We ran SOGGA on Y2FeC in Immm (-1% (001) biaxial strain) and found that its net magnetization is 0.18 μB per atom.